Q: What does mBEEF give for neutral Ti on the Ga site (site 1 of 2) in tetragonal Ti₂Ga₅ (P4/mbm, No. 127) (periodic cell with 42 atoms)?
A: The density of states within about 0.4 eV of the Fermi level is 0.561 states/eV per atom.